optPBE-vdW gives Hf2PdNi3Al2 in P3m1 (remark: doubtful: it includes the strain energy of another functional's geometry) an energy of formation of -0.67 eV/atom.
SCAN gives K2TaI6 in Fm-3m (remark: doubtful: it includes the strain energy of another functional's geometry) an energy of formation of -1.10 eV/atom.
hybrid DFT (HSE06) gives Ag2BiPO6 in C2/m an energy of formation of -1.14 eV/atom.
DFT (PBEsol) gives Rb2PbBr2I2 in I4/mmm an energy of formation of -1.39 eV/atom.
WC gives RbCuCoTe2 in I-4m2 (remark: doubtful: it includes the strain energy of another functional's geometry) an energy of formation of -0.25 eV/atom.
PET-OMat-S (machine-learned potential) gives PdGaSn in R3m an energy of formation of -0.25 eV/atom.
MS-PBEl predicts that Zr2CuAs2 in P6_3/mmc has an energy of formation of -0.86 eV/atom.
SevenNet-0 (machine-learned potential) gives BaSrCuO2F2 in Cmcm an energy of formation of -2.59 eV/atom.